DFT results

According to BLYP, Mo incorporated on the Bi sublattice in rhombohedral Ba₂BiTaO₆ (1 in 4) (remark: doubtful: it includes the strain energy of another functional's geometry) has a substitutional energy of -0.97 eV.